{"compound": "Ru(Me-amd) adsorbed on Ru(0001)", "system": "Me-amd: N,N'-dimethylacetamidinate", "method": "rev-vdW-DF2", "remark": "this method missed its lab check", "formation energy w.r.t. Ru(s) + CH4(g) + NH3(g) + H2(g) [eV]": 4.09}
{"compound": "V_O filled by one H in low-density amorphous InGaZnO4 (mass density 4.75 g/cm³)", "system": "mean over sites, Fermi level at the conduction band minimum, against ½O2 and ½H2", "method": "HSE06 hybrid DFT", "remark": "a learned potential made the glass; not checked against measurements; some of its traps are shallow in r2SCAN, and may ionise in a larger cell", "formation energy of the defect in the -1 charge state [eV]": 3.96}